DFT results

Formula  Case  Functional  Remark  Result
the gas-phase abstraction Ru(PhEt)(chd) + H → Ru(cyclo[CH2CHCHCHCHCH])(PhEt) + H2  PhEt: ethylbenzene, chd: 1,3-cyclohexadiene  ωB97M-V//ωB97X-D3(BJ)  this method missed its lab check on activation energies  activation enthalpy at 298 K (from separated reactants, doublet path) 11.1 kJ/mol
gas-phase reaction Al(CH3)2Br → Al(CH2)Br + CH4  -  ωB97M-V//PBE0-D3(BJ)  this method missed its lab check on main-group barriers  activation enthalpy at 298 K (one step) 341.5 kJ/mol
the gas-phase reaction Al(N(CH3)2)2Cp → Al(CH3NCH2)Cp + HN(CH3)2  -  ωB97M(2)//PBE0-D3(BJ)  the same calculation in ωB97M-V missed its lab check on main-group barriers; the saddle lies below the separated products  activation enthalpy at 298 K (one step) 216.3 kJ/mol
gas-phase reaction HfI4 + Si(OCH3)(OSiH3)3 → Hf(OSi(OSiH3)3)I3 + CH3I  second reactant: a molecular model of a methoxy group; surface modeled: silica  ωB97M-V//ωB97X-D3(BJ)  not checked against measurements; another of the model's groups binds in the highest saddle, which may lie too low  activation enthalpy at 298 K (from separated reactants, singlet path) 108.9 kJ/mol
the gas-phase oxidative addition Ru(tmm)(CO)2 + NH3 → RuH(NH2)(tmm)(CO)2  tmm: trimethylenemethane  PBE0-D3(BJ)//ωB97X-D3(BJ)  the same calculation in ωB97M-V missed its lab check on activation energies  activation enthalpy at 298 K (from separated reactants, singlet path) 88.8 kJ/mol
the gas-phase reaction GeF4 + NH3 → GeF3(NH2) + HF  -  CCSD(T)//PBE0-D3(BJ)  not checked against measurements; the barrier from the reactants' complex may be much higher  activation enthalpy at 298 K (one step, from separated reactants) 43.8 kJ/mol
gas-phase reaction Cd(NEt2)2 → CdH(NEt2) + EtN=CHMe  -  ωB97M(2)//PBE0-D3(BJ)  not checked against measurements  activation enthalpy at 298 K (one step) 175.2 kJ/mol
gas-phase reaction Zr(NMe2)3(NEt2) → Zr(NHEt)(NMe2)3 + C2H4  -  ωB97M-V//PBE0-D3(BJ)  not checked against measurements  activation enthalpy at 298 K (one step) 270.3 kJ/mol; Gibbs energy of activation at 298 K and 1 bar (one step) 272 kJ/mol; Gibbs energy of activation at 500 K and 1 bar (one step) 272 kJ/mol; Gibbs energy of activation at 700 K and 1 bar (one step) 272 kJ/mol
MoOCl₃ + Si₂H₆ → MoH(O)Cl₂ + SiH₃SiH₂Cl (gas-phase ligand exchange)  -  PBE0-D3(BJ)//ωB97X-D3(BJ)  not checked against measurements  activation enthalpy at 298 K (from separated reactants, doublet path) 43.5 kJ/mol
the gas-phase protolysis WH2Cp2 + HCl → WHCp2Cl + H2  -  PBE0-D3(BJ)//ωB97X-D3(BJ)  the same calculation in ωB97M-V missed its lab check on activation energies  activation enthalpy at 298 K (from separated reactants, singlet path) 112.7 kJ/mol
the gas-phase reaction AsMe3 + NH3 → AsMe2(NH2) + CH4  -  ωB97M-V//PBE0-D3(BJ)  not checked against measurements; the barrier from the reactants' complex may be much higher  activation enthalpy at 298 K (one step, from separated reactants) 255.9 kJ/mol; Gibbs energy of activation at 298 K and 1 bar (one step, from separated reactants) 296 kJ/mol; Gibbs energy of activation at 500 K and 1 bar (one step, from separated reactants) 323 kJ/mol; Gibbs energy of activation at 700 K and 1 bar (one step, from separated reactants) 349 kJ/mol
the gas-phase reaction Ru(EtCp)Me(CO)2 + H2 → Ru(EtCp)H(CO)2 + CH4  -  ωB97M-V//PBE0-D3(BJ)  not checked against measurements; oxidative addition wasn't searched  activation enthalpy at 298 K (one step, from separated reactants) 207.9 kJ/mol; Gibbs energy of activation at 298 K and 1 bar (one step, from separated reactants) 237 kJ/mol; Gibbs energy of activation at 500 K and 1 bar (one step, from separated reactants) 260 kJ/mol; Gibbs energy of activation at 700 K and 1 bar (one step, from separated reactants) 283 kJ/mol
gas-phase reaction AlCl2(OEt) → AlCl2(OH) + C2H4  -  CCSD(T)//PBE0-D3(BJ)  not checked against measurements  activation enthalpy at 298 K (one step) 263.9 kJ/mol
gas-phase HCl activation by Pt(CH₃)₂(CO)₂ through oxidative addition to yield PtH(CH₃)₂Cl(CO)₂  -  PW6B95-D3(BJ)//ωB97X-D3(BJ)  the same calculation in ωB97M-V missed its lab check on activation energies  activation enthalpy at 298 K (from separated reactants, singlet path) 167.2 kJ/mol
gas-phase reaction ZrCp2(OiPr)2 → ZrCp2H(OiPr) + Me2CO  -  ωB97M-V//PBE0-D3(BJ)  not checked against measurements  activation enthalpy at 298 K (one step) 199.5 kJ/mol; Gibbs energy of activation at 298 K and 1 bar (one step) 202 kJ/mol; Gibbs energy of activation at 500 K and 1 bar (one step) 203 kJ/mol; Gibbs energy of activation at 700 K and 1 bar (one step) 203 kJ/mol
gas-phase formation of W(NH₂NH)Cl₅ and HCl from WCl₆ and N₂H₄ by protonolysis  -  PW6B95-D3(BJ)//ωB97X-D3(BJ)  the same calculation in ωB97M-V missed its lab check on activation energies  activation enthalpy at 298 K (from separated reactants, singlet path) 47.6 kJ/mol
gas-phase reaction SiH3N(CH3)2 → HN(CH3)2 + SiH2  -  ωB97M(2)//PBE0-D3(BJ)  the same calculation in ωB97M-V missed its lab check on main-group barriers  activation enthalpy at 298 K (one step) 279.3 kJ/mol
gas-phase reaction ZrCp2Me2 + NH3 → ZrCpMe2(NH2) + CpH  -  ωB97M(2)//PBE0-D3(BJ)  not checked against measurements; the barrier from the reactants' complex may be much higher  activation enthalpy at 298 K (one step, from separated reactants) 162.2 kJ/mol
the gas-phase reaction Zr(N(CH3)2)4 + SiH(NH2)3 → ZrH(N(CH3)2)3 + Si(NH2)3(N(CH3)2)  second reactant: a molecular model of a hydride on nitride; surface modeled: silicon nitride  ωB97M-V//ωB97X-D3(BJ)  not checked against measurements; the saddle lies below the separated products; another of the model's groups binds in the highest saddle, which may lie too low  activation enthalpy at 298 K (from separated reactants, singlet path) -45.5 kJ/mol
the gas-phase silylation SiH2Cl2 + Si2Cl6 → SiHCl2SiCl3 + SiHCl3  -  r2SCAN-D4//ωB97X-D3(BJ)  not checked against measurements  activation enthalpy at 298 K (from separated reactants, singlet path) 258.8 kJ/mol
gas-phase reaction TiCl3(NEtMe) → TiHCl3 + MeN=CHMe  -  r2SCAN-D4//PBE0-D3(BJ)  not checked against measurements; the saddle lies below the separated products  activation enthalpy at 298 K (one step) 203.7 kJ/mol
CrO₂Cl₂ + AlH₃ → CrH(O)₂Cl + AlH₂Cl (gas-phase ligand exchange)  -  PBE0-D3(BJ)//ωB97X-D3(BJ)  not checked against measurements  activation enthalpy at 298 K (from separated reactants, singlet path) -20.7 kJ/mol
SiH₂Cl₂ + SiH₂I₂ → SiHCl₂I + SiH₃I (gas-phase ligand exchange)  -  PW6B95-D3(BJ)//ωB97X-D3(BJ)  not checked against measurements  activation enthalpy at 298 K (from separated reactants, singlet path) 157.6 kJ/mol
gas-phase protolysis Rh(C2H4)2Cp + CH3OH → Rh(C2H4)2(CH3O) + CpH  -  ωB97M-V//ωB97X-D3(BJ)  this method missed its lab check on activation energies; the saddle lies below the separated products  activation enthalpy at 298 K (from separated reactants, singlet path) 126.2 kJ/mol
gas-phase protolytic ligand exchange between Rh(CH₂CHCH₂)₃ and (CH₃)₃CNH₂ forming Rh((CH₃)₃CNH)(CH₂CHCH₂)₂ and CH₃CHCH₂  -  r2SCAN-D4//ωB97X-D3(BJ)  the same calculation in ωB97M-V missed its lab check on activation energies; the saddle lies below the separated products  activation enthalpy at 298 K (from separated reactants, singlet path) 62.3 kJ/mol
gas-phase reaction Ge(NEtMe)4 + HF → GeF(NEtMe)3 + HNEtMe  -  ωB97M(2)//PBE0-D3(BJ)  not checked against measurements; the reactants first form a complex; the barrier from the reactants' complex may be much higher  activation enthalpy at 298 K (one step, from separated reactants) -1.0 kJ/mol
gas-phase conversion of MoO₂F₂ to MoO₂(SiCl₃)F via silylation by SiHCl₃ with release of HF  -  ωB97M-V//ωB97X-D3(BJ)  not checked against measurements  activation enthalpy at 298 K (from separated reactants, singlet path) 187.2 kJ/mol
gas-phase oxidative addition Rh(C2H4)(acac) + NH3 → RhH(C2H4)(acac)(NH2)  acac: acetylacetonate  ωB97M-V//ωB97X-D3(BJ)  this method missed its lab check on activation energies  activation enthalpy at 298 K (from separated reactants, singlet path) 9.4 kJ/mol
gas-phase abstraction Ru(cymene)(tmm) + OH → Ru(cyclo[C(CH(CH3)2)CHCHC(CH2)CHCH])(tmm) + H2O  cymene: p-cymene, tmm: trimethylenemethane  r2SCAN-D4//ωB97X-D3(BJ)  the same calculation in ωB97M-V missed its lab check on activation energies  activation enthalpy at 298 K (from separated reactants, doublet path) -73.8 kJ/mol
the gas-phase insertion TiF4 + SiCl2 → Ti(SiCl2F)F3  -  PW6B95-D3(BJ)//ωB97X-D3(BJ)  the same calculation in ωB97M-V missed its lab check on activation energies; a lower saddle may exist  activation enthalpy at 298 K (from separated reactants, singlet path) -1.4 kJ/mol
gas-phase reaction Si(OCH3)3(CH2CH2CH3) + cyclo[OSiH2OSiH2] → Si(OCH3)2(CH2CH2CH3)(OSiH2OSiH2OCH3)  second reactant: a molecular model of a siloxane ring of two Si; surface modeled: silica  PW6B95-D3(BJ)//ωB97X-D3(BJ)  not checked against measurements  activation enthalpy at 298 K (from separated reactants, singlet path) -12.0 kJ/mol
the gas-phase reaction Cu(acac)2 + HF → CuF(acac) + Hacac  acac: acetylacetonato  PBE0-D3(BJ)  not checked against measurements; the saddle lies below the separated products; the barrier from the reactants' complex may be much higher  activation enthalpy at 298 K (one step, from separated reactants) 11.2 kJ/mol; activation entropy at 298 K and 1 bar (one step, from separated reactants) -134 J/(mol K)